Q: What does r²SCAN give for the (100) surface of Rh3Ni7 [C2/m] (12.7 Å film)?
A: The near-Fermi-level density of states (DOS, window half-width ≈ 0.2 eV) is 1.184 states/eV per atom, the spin polarisation of the electronic states near the Fermi level is -69.77 % and the highest spin magnetic moment among all atomic sites is 1.092 μ_B.

Task: estimate the GAM result for YCu2Al3 [P6/mmm, no. 191].
Answer: near-Fermi-level density of states (DOS, window half-width ≈ 0.4 eV) 0.269 states/eV per atom

Task: estimate the r²SCAN result for the TiTa4Mn5 (1 1 0) surface [P4/mmm, no. 123] (thickness t = 8.5 Å) (remark: doubtful).
Answer: γ_surf 2.72 J m-2

Q: What does r²SCAN give for a Co dopant on a Ni site (Co_Ni) in LaRhNiP2 [Cmme, no. 67] (1 out of 6)?
A: The near-Fermi-level density of states (DOS, window half-width ≈ 0.4 eV) is 0.448 states/eV per atom.

Task: estimate the PBEsol result for the neutral Cr vacancy (V_Cr) (site 1 of 3) in Ti3Cr3CN5 [P3m1, no. 156] (48-atom supercell, referenced to the pure elements) (remark: not the ground state; doubtful).
Answer: defect formation enthalpy ΔHf 1.52 eV

Task: estimate the rVV10 result for a Se dopant on an O site (Se_O) (site 3 of 3) in ZrMo2O8 [C2/m, no. 12] (1 out of 48) (remark: doubtful: the cell isn't fully relaxed).
Answer: ΔE_sub 3.64 eV

Q: What does HSE06+D3(BJ) give for a sheet of MgSc2Br6 [C2/m, no. 12] (layer count 2)?
A: The work function φ is 3.55 eV.

Task: estimate the HSE06 result for Co2FeNi6 [P-1, no. 2].
Answer: magnetic moment per atom 1.28 μ_B/atom

In the lab, CdS0.6Te0.4 (alloy) shows an optical gap of 1.54 eV (film, direct allowed transition, Tauc plot).
Q: What does HLE16 give for a N dopant on a S site (N_S) (site 3 of 3) in ordered CdS0.6Te0.4 [Cm, no. 8] (1 out of 9)?
A: The theoretical largest gap near EF is 1.519 eV and the theoretical energy gap between occupied and unoccupied states is 0.000 eV.

Task: estimate the optB88-vdW result for a Te dopant on a S site (Te_S) (next to 2 Au) in LaAuS2 [Pc, no. 7] (1 out of 16) (remark: doubtful: it includes the strain energy of another functional's geometry).
Answer: ΔE_sub 1.11 eV

Task: estimate the PBEsol result for La8AgGa2 [C2/m].
Answer: bulk modulus K 39 GPa

Task: estimate the HSE06 result for the CsTlCu2Cl4 (0 1 0) surface [I222, no. 23] (thickness t = 7.9 Å).
Answer: theoretical lowest direct bandgap 4.801 eV

Q: What does revTPSS give for Sn3Ge2C3 [R3m, no. 160]?
A: The V/N is 17.8 Å3/atom.

Q: What does PBEsol+DMFT give for Mo6CoAg [Pm-3, no. 200]?
A: The largest long-lived d-shell local moment in the paramagnetic state is 0.510 μ_B and the maximum equal-time d-shell moment is 1.770 μ_B.

Q: What does HISS give for the Pd5CuGa6 (0 1 0) surface [Cmmm, no. 65] (thickness t = 6.5 Å)?
A: The theoretical Eg is 0.00 eV.

Task: estimate the PBEsol result for a neutral Sn-on-Se antisite defect (Sn_Se) (7-fold site) in Cs2SrSn2Se4 [C2/m, no. 12] (27-atom supercell, referenced to the pure elements).
Answer: defect formation enthalpy ΔHf 3.36 eV